First-principles data

Within HISS, a Ge dangling bond with mixed back-bonding (two Si, one Ge) near SiO2-covered relaxed Si0.5Ge0.5(001) (0.5 Å into the Si0.5Ge0.5 from interface 2, total charge 0, reaction: Ge-H + HCl → Ge-Cl + H2) (remark: one path at one site in one model; not checked against measurements) is found to have an energy at the top of the reaction barrier, taking the isolated uncharged passivated site plus HCl in vacuum as zero of 1.93 eV, a final-state energy minus the summed energies of the separate neutral passivated site and gas-phase HCl molecule of 0.71 eV and a ΔE_rxn (separated reactants → separated products) of 0.03 eV. The reaction La-O + CH3OH → La-OCH3 + H-O of one molecule with one La-O bond in glassy La2Si2O7 (one site selected for a low-lying transition state and product, d(La–O) = 2.16 Å, ∠La–O–La = 127° and 138° involving this bond, attacked La with 6 O neighbors, leaving O with 3 La) was studied in PBE0-D3(BJ) on r2SCAN+rVV10 geometries (remark: barely checked against measurements; a learned potential made the glass; other bonds change too; probably about 0.2 eV too low, to judge by coupled cluster on molecules; the search is unsure in glasses with a metal; the attacked bond doesn't fully break; the starting state may be no true minimum), where its activation barrier ΔE‡ referenced to the molecule's most stable precursor state at the bond equals 0.85 eV. a nonpolar o-phase (Pbcn) ZrO2 (110) film with 6 layers of metal ions and vacuum on both sides (indices defined for lattice constants 5.0, 5.6, 5.2 Å, nothing adsorbed, not allowed to lower its symmetry) was studied in r2SCAN+rVV10 (remark: not checked against measurements; the Pbcn crystal isn't quite a minimum; keeps its phase only while its symmetry is held), where its distance between cation planes 1 and 2, counting inward from the surface (average of top and bottom faces) equals 3.745 Å, its distance between cation planes 2 and 3, counting inward from the surface (average of top and bottom faces) equals 3.739 Å and its distance between cation planes 3 and 4, counting inward from the surface (average of top and bottom faces) equals 3.750 Å. Within optB88-vdW//rev-vdW-DF2, the reaction Ti(cyclo[CCHCHCHCH])* → Ti* + cyclo[CCHCHCHCH]* on Al-terminated γ-TiAl(110) precovered with 15.3 Al per nm² (in-plane cell area 1.37 nm²) (remark: this method puts whole depositions too far uphill; the surface itself rearranges; the layer rearranges into a higher form than its reference, and a lower one may exist) is found to have a reaction energy for separately adsorbed reactants and products of 2.27 eV. Within HSE06 on r2SCAN+rVV10 geometries, Sn-doped polar orthorhombic HfO2 (Pca2₁) with Sn on 6.25% of cation sites (biaxially strained (+2%) (111) film, single Hf30Sn2O64 SQS, coherent polarization reversal through the tetragonal structure) (remark: not checked against measurements; the tetragonal structure is distorted) is found to have a switching barrier E_b of 67.2 meV per formula unit. The band of the skeletal bend at CH bonded to two C (mixed with the skeletal bend at CH bonded to Al and two C; the lower in wavenumber of 2 such; one mode per cell) at the reacting site after the step RuCp2 → Ru(C5H5)* + C5H5* on adsorbate-free Al(111) (in-plane cell area of 1.1 nm²) was studied in r2SCAN+rVV10 (remark: such values missed their lab check in r2SCAN+rVV10; the product may have lower forms), where its ν̃_harm equals 591 1/cm and its harmonic frequency ω of the deuterated analog (D for H) equals 530 1/cm. Within r2SCAN on rescaled RPBE geometries, the Ar–vacancy complex in Co (cobalt) [Fm-3m] (ferromagnetic state, Ar–Co coordination number 12) (remark: not checked against measurements; the small cell strains the interstitial, raising its energy; this functional tends to overestimate metals' moments) is found to have a binding energy E_b between the vacancy and the Ar interstitial (zero-point vibrations omitted, positive if binding is favourable) of 5.01 eV and an energy released on trapping interstitial argon at the vacancy (positive if exothermic, with RPBE zero-point correction) of 5.05 eV. OH⁻ attack on a Si(OH)2F-OSiH3 cluster representing SiO2 with Si–O bond rupture in aqueous medium (6 additional explicit H₂O, etchant at 1 mol L⁻¹, associative reaction path) was studied in PBE0-D3(BJ)/SMD//B3LYP-D4 (remark: this method missed its lab check; in ωB97M-V/SMD it lies below a neighboring minimum, so is no barrier from that side), where its Gibbs free energy of the second transition state (H transfer) relative to the separated reactants at 25 °C equals 21.1 kJ mol⁻¹ and its Gibbs free energy of TS3 (2 H transfers) relative to the separated reactants at 25 °C equals 19.1 kJ mol⁻¹. Within ωB97X-D3(BJ), the gas-phase reaction of Rh(Me-amd)(CO)2 with CH3CH2I by oxidative addition to form Rh(Me-amd)(C2H5)I(CO)2 (Me-amd: N,N'-dimethylacetamidinate) (remark: a species has a lower, rearranged form; the path may end in a higher isomer of the product) is found to have a carbon–iodine distance across the broken bond in the product of 4.83 Å, a C–I Mayer bond order in the product (broken bond) of 0.10, a length of the newly formed Rh–C bond in the product of 2.09 Å, a MBO of the newly formed Rh–C bond in the product of 0.95, a length of the newly formed Rh–I bond in the product of 2.74 Å and a MBO of the newly formed Rh–I bond in the product of 0.82. aqueous [Pd(CH2N5)(OH)(H2O)2] (square planar, singlet, ligand bound by 1 ring N; ligand, in any protonation state: 5-aminotetrazolate) was studied in ωB97M-V/SMD//B3LYP-D4 with no outer waters, where its Wiberg bond index (WBI) for Pd–N(ligand ring) equals 0.46, its palladium–hydroxo Wiberg bond order (WBO) equals 0.52, its lowest Pd–OH2 Wiberg bond index equals 0.23 and its maximum palladium–water bond order (Wiberg) equals 0.24. Within r2SCAN+rVV10, the polar Pca2₁ phase of ZrO2 with 3.12 cat.% Be and compensating vacancies on 1.56% of O sites (ε_xx = ε_yy = +2% referred to the polar phase's (001) plane, this phase's own lowest-energy orientation, one SQS realization, Zr31BeO63) (remark: not checked against measurements) is found to have a shortest pseudocubic lattice parameter of 5.008 Å, an intermediate pseudo-cubic cell parameter of 5.179 Å and a pseudocubic long-axis length of 5.375 Å. Fe on Al's site in InAl3P4 [P-43m] (an ordered alloy) was studied in r2SCAN with HSE06 band edges (remark: a charge may not be stable; this method missed its lab check), where its most positive thermodynamically stable charge state equals 1 e. Within r2SCAN+rVV10//rev-vdW-DF2, solid In2(tmeda)(Me)6 (P21/c molecular solid, 2 f.u. in each primitive cell, hypothetical packing borrowed from the analogous gallium compound) (remark: the same calculation in rev-vdW-DF2 missed its lab check on differences between like compounds; melting and decomposition are ignored; the real compound may be bridged, and far less volatile; a very soft mode may overstate the entropy and pressure) is found to have a vapour pressure at 75 °C expressed as log₁₀(p/Pa) of 0.7. The reaction Ga(C2H5)3(g) → Ga(C2H5)2* + C2H5* (dissociative adsorption; Ga(C2H5)2 goes to the P atom and C2H5 to the In atom) at two top atoms that face each other across a trough (bare In and bare P) on clean InP(110) (1.47 nm² cell) was studied in RPBE//r2SCAN+rVV10 (remark: not checked against measurements), where its reactant adsorption energy (negative if bound) equals 0.10 eV and its ΔE_rxn from the separated reactants to the product equals 0.14 eV. the elementary step CH3CH2NCH2* + * → CH2CH2NCH2* + H* on Ni2Al3(10-11) with Al termination was studied in harmonic transition-state theory on optB88-vdW//rev-vdW-DF2 (remark: the same calculation in rev-vdW-DF2 missed its lab check on barriers), where its log10 k_fwd (s⁻¹) at 200 °C equals -4.1, its log10 k_fwd (s⁻¹) at 300 °C equals -1.2, its log10 k_fwd (s⁻¹) at 400 °C equals 0.8, its common logarithm of the rate constant of the back reaction in s⁻¹ per site, at 300 °C and unit coverages equals -1.3 and its log10 of the reactive sticking probability at 300 °C equals 0.0. A random distribution of aluminum vacancies in CoAl (cobalt aluminide) [Pm-3m] (defect site fraction 2.8/100 overall, 6% on Al sites, spin-polarized with FM initial guess) was studied in PBEsol, where its calculated density equals 6.31 g/cm3 and its volume change relative to the perfect crystal with the same number of lattice sites (uncertainty at least 0.5 percentage points) equals -1.1 %.